First-principles data

At the r2SCAN level, a (010) slab of orthorhombic AuGa (space group Pnma, no. 62) (3.7 Å thick film) (remark: doubtful) shows a density of states within about 0.2 eV of the Fermi energy of 0.326 states/eV per atom. According to PBE+D3, neutral V_Bi (site 3 of 3) in tsumoite (BiTe) (supercell of 36 atoms, under bismuth-rich conditions) (remark: doubtful: it includes the strain energy of another functional's geometry) has a formation energy of 1.59 eV. At the PBE level, a (111) slab of cubic Li3As (space group Pm-3m, no. 221) (4.5 Å thick film) (remark: doubtful: it includes the strain energy of another functional's geometry) shows a surface energy per unit area of 0.38 J m⁻². At the PET-OMat-S (machine-learned potential) level, Bi substituting for Sn in SnGe7 (space group P3m1) (1 in 4) shows a substitutional energy of 0.63 eV. According to SevenNet-l3i5 (machine-learned potential), Ba2SnNbO6 (space group P4/mmm) has a volume of 14.7 Å^3/atom. At the PBE level, Mg3As2P4 (space group P-43m) shows a formation energy of -0.13 eV/atom. According to PBE, a (11-20) slab of trigonal SiGe (space group P3m1, no. 156) (7.9 Å thick hydrogen-passivated film) has a surface energy referenced to the bulk and molecular H2 of 0.222 J m⁻². According to PBEsol, the (100) surface of In2PBr (space group Pmn21) (4.1 Å film) has a mean NN distance of 2.634 Å, a film thickness measured between the outermost atomic centers of 3.201 Å and a shortest interatomic distance d_min of 2.502 Å.